MgZnO2 in P4/mmm, -4.5% uniaxial strain along [100]; PBE+D3; E(ε) − E(0) 17.22 meV/atom; uniaxial stress (tension positive) -13.03 GPa
Mg2CdZnO4 in P4/mmm, -1% biaxial strain in the (110) plane; MACE-MPA-0 (machine-learned potential); E(ε) − E(0) 1.854 meV/atom; average in-plane stress (σ_xx + σ_yy)/2 (tensile > 0) -2.728 GPa